{"compound": "CaNiP2O7", "space_group": "P-1", "system": "temperature: 300 K", "method": "r2SCAN+U", "frequency below which heat is carried in 100 nm grains (50%) [cm-1]": 98, "frequency below which heat is carried in 100 nm grains (90%) [cm-1]": 297}
{"compound": "Ba2LaAg5S6", "space_group": "C2/m", "method": "DFT (r2SCAN)", "mean longitudinal polar phonon [meV]": 28}
{"compound": "MnHf(AsO4)2", "space_group": "I-4m2", "method": "r2SCAN+U", "vibrational free energy (50 K) [meV/atom]": 74, "vibrational free energy (100 K) [meV/atom]": 72, "vibrational free energy (200 K) [meV/atom]": 64, "vibrational free energy (298 K) [meV/atom]": 48, "vibrational free energy (600 K) [meV/atom]": -36, "vibrational free energy (1000 K) [meV/atom]": -200}
{"compound": "bismuth scandium oxide", "space_group": "R3c", "method": "DFT (r2SCAN)", "rms displacement along one axis at 0 K (Bi) [Å]": 0.033, "rms displacement along one axis at 0 K (Sc) [Å]": 0.040, "rms displacement along one axis at 0 K (O) [Å]": 0.059}